Formula; Case; Method; Remark; Relaxation energy (charge +2, from the geometry of charge +1) [eV]; Huang Rhys factor (charge +2, from the geometry of charge +1); Effective phonon energy (charge +2, along the +2/+1 configuration coordinate) [meV]; Relaxation energy (charge +1, from the geometry of charge +2) [eV]; Huang Rhys factor (charge +1, from the geometry of charge +2); Effective phonon energy (charge +1, along the +2/+1 configuration coordinate) [meV]
cubic diamond (carbon); substitutional silver dopant, spin state with total moment 1 μB for defect charge +2 and 2 μB for defect charge +1; HISS; "the spin is unsure; such values missed their lab check"; 0.20; 6.2; 33; 0.20; 6.2; 33